First-principles data

We ran HSE on the complex formed by Hf-site Sc and Hf-site Y in polar orthorhombic HfO2 (space group #29) and found that its metastable double acceptor level (−1/−2) above Ev is 0.94 eV and its metastable double acceptor level (−1/−2) below Ec is 5.15 eV.
We ran DD-RSH-CAM on F on O's site in RbZn2(BO3)Cl2 (space group R32) and found that its transition level (+1/−1) above Ev is 6.52 eV and its transition level (+1/−1) below Ec is 2.20 eV.
We ran r2SCAN+rVV10 on an electron trapped by its own lattice distortion in Ba2GeSb4S10 (space group #135) and found that its stabilisation energy of the self-trapped state is 0.22 eV, its trap level below the conduction band edge is 0.92 eV and its structural distortion energy ΔE_dist is 0.70 eV.
When the (100) surface plane of orthorhombic Sr2Si (outermost layer Sr, subsurface Sr) is calculated with r²SCAN, the E_surf is 0.72 J m-2.